Computed values

compound, symmetry, theory, modulus of rigidity (G) [GPa], Young modulus [GPa]
rhombohedral YThGeAs, "R3m, #160", r2SCAN+rVV10, 51, 127